r2SCAN predicts that Na8CmO6 [P-1, no. 2] has a net moment of 6 μB per formula unit and a magnetisation of 0.34 T. r2SCAN+rVV10 predicts that C11H15FN2O5 [C2, no. 5] has a field gradient Vzz (F) of 28.8 ×10²¹ V/m² and a field gradient's asymmetry (F) of 0.10. r2SCAN+U predicts that Cr2Cs6O7 [P2_1/c, no. 14] has a gap slope with pressure of -1.5 meV/GPa, a calculated gap slope with log volume of 0.05 eV, a calculated least direct gap slope with log volume of 0.05 eV, a log moment slope with log volume of 0.10 and a hydrostatic bulk modulus of 33.3 GPa. r2SCAN predicts that AlAuPdSc [F-43m, no. 216] has a states at Fermi level with spin-orbit coupling of 0.45 per eV per atom.